Calculated properties

compound, symmetry, system, method, remark, interatomic distance of the most elongated Nb-N neighbor pair at 52.5% strain in tension [Å], interatomic distance of the most elongated Nb-N neighbor pair at 55% strain in tension [Å], interatomic distance of the most elongated Nb-N neighbor pair at 57.5% strain in tension [Å], interatomic distance of the most elongated Nb-N neighbor pair at 60% strain in tension [Å]
cubic NbN, Fm-3m, "under a constant hydrostatic pressure of 8 GPa, in tension along [111], other stresses relaxed, stress and strain counted from the hydrostatic state", r²SCAN, "in r2SCAN the structure is unstable, or nearly so, even before it's strained", 2.512, 2.535, 2.558, 2.581